Crystal & Symmetry & Case & Theory & Average nearest-neighbor distance [angstrom] & Distance from iridium to the closest atom in its first coordination shell [angstrom] & Distance from Ir to its farthest first-shell neighbor [angstrom] \\
\hline
IrRhPt$_{10}$ & C2/m & (001) in-plane biaxial strain of +4.5%, no out-of-plane cell relaxation & r2SCAN & 2.810 & 2.799 & 2.891 \\